DFT results

Mg₂Cr₅C₃ in P2₁/m by r2SCAN meta-GGA → total magnetic moment per atom 0.0 μB/atom